DFT results

EtSH adsorbed on fluorinated rutile GeO2(110), with 5.6 terminal F and 5.6 bridging F per nm², coverage 0.93 per nm², intact / r2SCAN+rVV10 (remark: the gap nearly closes, so it's sensitive to the cell and method) / minimum nonbonded S(ads)···F(surf) distance 3.06 Å